Calculated properties

Experimentally, AuIn (phase not stated) has a formation enthalpy of -10.8 kcal/mol (298.15 K). HSE06 gives AuIn (space group P21/m) an enthalpy of formation of -0.24 eV atom⁻¹. PBEsol predicts that Nb$_4$Pd$_3$PtSi$_8$ (space group I$\bar{4}$2m, tetragonal) has an enthalpy of formation of -0.58 eV atom⁻¹. r2SCAN-L predicts that BaCu2Sb2 (space group P4/nmm) (remark: doubtful: it includes the strain energy of another functional's geometry) has an enthalpy of formation of -0.53 eV atom⁻¹. HSE06 predicts that Pb$_2$SnSiP$_4$ (space group I$\bar{4}$, tetragonal) has an enthalpy of formation of 0.07 eV atom⁻¹. OFR2 predicts that NbCoGe (space group Pnma, orthorhombic) (remark: doubtful: it includes the strain energy of another functional's geometry) has an enthalpy of formation of -0.48 eV atom⁻¹. PBEsol predicts that Ba$_4$SbTe$_2$I (space group P2, monoclinic) (remark: doubtful: it relaxed to a cell whose proportions differ from the given one's by over 8%) has an enthalpy of formation of -1.63 eV atom⁻¹. rSCAN gives LaCu$_2$BiO$_2$Te$_2$ (space group Cmm2, orthorhombic) (remark: doubtful: it includes the strain energy of another functional's geometry) an enthalpy of formation of -1.34 eV atom⁻¹. r2SCAN+rVV10 predicts that C$_7$H$_6$Bi$_2$ (space group P2$_1$, monoclinic) (remark: doubtful: it includes the strain energy of another functional's geometry) has an enthalpy of formation of 0.23 eV atom⁻¹.